Simulation summary

HSE06 run on MgZn3Cd6S2Te8 (space group P1) (remark: doubtful: it includes the strain energy of another functional's geometry) finished: enthalpy of mixing ΔH_mix from the Imm2 end members Mg₂Cd₃STe₄ and Zn₂Cd₃STe₄ = 0.924 meV/atom